Simulation summary

r²SCAN+rVV10 predicts that Hg<sub>5</sub>Cl<sub>4</sub> (C2/m) has a V/N of 26.6 Å3/atom.